Computed values

HfK2Te3 [P21/m] by r2SCAN+rVV10 → E_form -1.17 eV atom⁻¹
MgCd2ZnTe4 [I-4] by HSE → E_form -0.71 eV atom⁻¹
GaMgY [P-62m] by r2SCAN+rVV10 → E_form -0.58 eV atom⁻¹
Mn6RhPt [P4/mmm] by r²SCAN → E_form -0.39 eV atom⁻¹